Task: estimate the MACE-MPA-0 (machine-learned potential) result for RhNiSi3Ge [Pm].
Answer: heat of formation -0.4 eV per atom